Computed values

Crystal; Symmetry; Case; Method; Remark; Result
ZB AlN containing 4.17% indium and 4.17% lutetium (cation basis); -; fully relaxed, single Al44In2Lu2N48 SQS; r2SCAN meta-GGA; not checked against measurements; relative energy with respect to the wurtzite phase 50.5 meV per formula unit
Hf1 O4 Zr1; No. 7; aluminum–hydrogen complex (Al_Zr–H_i), total spin moment of 1 μB in the -1 charge state and 0 μB in the -2 charge state, with a metastable structure in the -2 charge state; r2SCAN meta-GGA; "one charge is never the lowest (negative U); one charge would lose its carrier to a band; from an extrapolated curve; such values missed their lab check"; "Franck–Condon shift dFC in charge state -2, from the geometry of charge state -1 0.62 eV; electron–phonon coupling strength (Huang–Rhys factor) in charge state -2, from the geometry of charge state -1 16"
Si(111) surface with each topmost Si atom bonded to one Br atom; -; etch step (*Si)3SiBr + H2O(g) → (*Si)3Si(OH) + HBr(g) (H2O replacing Br), lateral cell size: 1.15 nm²; r2SCAN+rVV10; its k-points omit Γ, so the gap may be too wide; lowest unoccupied energy level of the slab relative to vacuum after the reaction step and removal of any gaseous product -4.37 eV
gas-phase dissociative electron attachment e⁻ + CoCp(C2Me2) → Co(C2Me2) + Cp⁻; -; C2Me2: 2-butyne; ωB97M-V//ωB97X-D3(BJ); "not checked against measurements; a ground state's spin is unsure"; thermochemical threshold at 0 K 2.36 eV